Q: What does DFT (r2SCAN) give for tetragonal ditantalum boride [I4/mcm, tetragonal] (+1.5% uniaxial strain along [100])?
A: The electronic density of states near the Fermi level (within about 0.2 eV) is 0.440 states/eV per atom, the strain energy Es is 4.349 meV/atom and the stress along the uniaxial loading direction (positive for tension) is 6.630 GPa.

Task: estimate the hybrid DFT (HSE06) result for monoclinic PbZrBaO5 [C2/c, monoclinic] (+1% biaxial strain in the (100) plane).
Answer: unit cell dimension a 7.393 angstrom, b-axis lattice constant 10.10 angstrom, c lattice constant 7.952 angstrom, ρ 6.293 g/cc, mean nearest-neighbour distance 2.131 angstrom and shortest Pb–X distance (X in the first shell) 2.044 angstrom